DFT results

Q: What does rev-vdW-DF2 give for HfPt2S2Se4 in Cm?
A: The electron effective mass is 0.35 m_0.